Simulation summary

According to DFT (PBE), CoNi3Si8 (Pmmm, orthorhombic) (+2% biaxial strain in (001), no Poisson relaxation) has a minimum optical phonon frequency ω_min at the Γ point (imaginary modes negative) of 107.5 cm^-1.